First-principles data

crystal & symmetry & functional & volume by a learned potential, on a structure that it relaxed and DFT didn't [Å³ per atom] & formation energy by a learned potential, on a structure that it relaxed and DFT didn't [eV per atom] & energy above rivals by a learned potential, on a structure that it relaxed and DFT didn't [meV per atom] \\
\hline
Pt$_3$Li$_3$B$_2$ & #189 & a learned potential, on a structure that the potential relaxed and DFT didn't & 13.23 & -0.330 & 162 \\
CuAs & P63/mmc & a learned potential, on a structure that the potential relaxed and DFT didn't & 15.75 & 0.068 & 84 \\
Pt4In2Si & P4/mmm & a learned potential, on a structure that the potential relaxed and DFT didn't & 16.22 & -0.449 & 138 \\
IrCaH$_3$ & #221 & a learned potential, on a structure that the potential relaxed and DFT didn't & 9.62 & -0.451 & 117 \\
Sc$_3$S$_4$ & #176 & a learned potential, on a structure that the potential relaxed and DFT didn't & 22.98 & -2.104 & 92 \\
Ta$_2$Hf$_2$PTe$_4$ & #83 & a learned potential, on a structure that the potential relaxed and DFT didn't & 29.30 & -0.714 & 231 \\
Nd$_{3}$NbAs$_{5}$ & P6$_{3}$/mcm & a learned potential, on a structure that the potential relaxed and DFT didn't & 21.45 & -1.267 & 90 \\
Cu$_3$Pd$_4$Y$_2$Lu$_7$ & #99 & a learned potential, on a structure that the potential relaxed and DFT didn't & 21.07 & -0.572 & 17 \\
Sc$_2$GeS & #141 & a learned potential, on a structure that the potential relaxed and DFT didn't & 19.19 & -1.477 & 14 \\
Pd$_7$Y$_2$Lu$_7$ & #99 & a learned potential, on a structure that the potential relaxed and DFT didn't & 21.26 & -0.836 & 22 \\
Ta$_2$CsNTe$_2$ & #123 & a learned potential, on a structure that the potential relaxed and DFT didn't & 25.05 & -0.798 & 178 \\
InRhTi$_8$ & #166 & a learned potential, on a structure that the potential relaxed and DFT didn't & 17.06 & -0.170 & 89 \\